{"compound": "CuNi2Ru", "space_group": "P4/mmm, #123", "method": "DFT (PBEsol)", "density of states within about 0.2 eV of the Fermi energy [states/eV per atom]": 1.217, "average Fermi velocity [10⁵ m/s]": 2.439}